DFT results

compound  system  method  remark  33S isotropic hyperfine interaction at the main spin-bearing atom, charge state +4 [MHz]
a Si dangling bond (backed by three N) with added S near the interface of SiO2 on Si3N4  6.8 Å into the amorphous Si3N4 from interface 1  DFT-HSE06  one site in one model; the passivant doesn't stay bonded at the defect; the defect moves or rebonds away from this site; its rebonding leaves an atom further out short of a bond; this method missed its lab check  63.8